With r²SCAN on r²SCAN+rVV10 geometries, we obtain for an Al atom (in C2H6Al; bonded to 2 C, and to 2 O of the surface) of the adsorbed product of the step O-H* + AlMe3 → O-AlMe2* + CH4 on GaAs(110) with coadsorbed OH and H, one on each first-layer Ga and As atom, respectively (θ = 0.74 nm⁻²) (remark: the surface is metastable, as it has a lower form; the product may have lower forms) a Bader atomic charge q(Al) in the electronic ground state of 2.37 e, an Al Bader charge (core-hole state, incl. hole charge) of 2.58 e and a screening electrons gained by the adsorbate with the core hole (Bader count, which overstates charge transfer) of 0.27.

Calculations on an Al atom (bonded to 3 Cl, and to 2 N of the surface) of intact adsorbed AlCl3 on NH2/NH-terminated β-Si3N4(10-10) with 4.5 NH2 nm⁻² and 4.5 NH nm⁻² (θ = 0.76 nm⁻²) with r²SCAN on r²SCAN+rVV10 geometries yield a Bader atomic charge q(Al) in the electronic ground state of 2.42 e, an Al Bader charge (core-hole state, incl. hole charge) of 2.60 e and a screening electrons gained by the adsorbate with the core hole (Bader count, which overstates charge transfer) of 0.30.

Calculations on a surface Al atom (bonded to 3 O, and to F of the adsorbate; 0.2 Å above the adsorbate-free surface's top heavy atom) beside intact adsorbed CH3F on clean (0001) face of Al2O3 in the alpha phase (θ = 0.73 nm⁻²) with r²SCAN on r²SCAN+rVV10 geometries yield a Bader atomic charge q(Al) in the electronic ground state of 2.48 e and an Al Bader charge (core-hole state, incl. hole charge) of 2.98 e.

With r2SCAN, we obtain for Al on Y's site next to interstitial O in cubic Y2O3 [Ia-3] (charge 0, on the Y site with 6 O at 2.25 to 2.33 Å, atom: Al with 5 O at 1.83 to 2.09 Å, part of the defect) a ground-state q_Bader(Al) of 2.49 e.